{"compound": "SnLiSb₂", "space_group": "R-3m, rhombohedral", "method": "r2SCAN, from the optical spectrum", "intraband plasma frequency [eV]": 5.17}
{"compound": "LuBN", "space_group": "Cmcm, orthorhombic", "system": "wavelength: 633, thickness: 10", "method": "PBE, from the optical spectrum", "intraband plasma frequency [eV]": 4.81}
{"compound": "AcBaTe₂F₃", "space_group": "P4mm, tetragonal", "method": "r2SCAN+rVV10, from the optical spectrum", "intraband plasma frequency [eV]": 5.18}
{"compound": "ZrBCl", "space_group": "P-3m1", "method": "r2SCAN, from the optical spectrum", "intraband plasma frequency [eV]": 3.50}